{"compound": "NaO3", "space_group": "P21", "system": "at 10 GPa", "method": "optB88-vdW", "remark": "doubtful: the cells may differ in a second way, such as a distortion that only some of them made, so their differences needn't come from the stated change", "density of states within about 0.2 eV of the Fermi energy [states/eV per atom]": 0.593}
{"compound": "Hf2WIn", "space_group": "P4/mmm", "method": "optB86b-vdW", "enthalpy of formation [eV/atom]": -0.14}